DFT results

We ran r²SCAN on La2ZrS5 (Pnma) and found that its La RMS displacement per axis at 298 K is 0.084 Å, its Zr RMS displacement per axis at 298 K is 0.078 Å and its S RMS displacement per axis at 298 K is 0.089 Å.

When Ca3Sn2O7 (Cmc21) (at 300 K) is calculated with r²SCAN, the κ_L,a is 4.1 W/m-K, the lattice thermal conductivity along the b axis is 4.9 W/m-K and the c-axis phonon thermal conductivity k_ph is 5.3 W/m-K.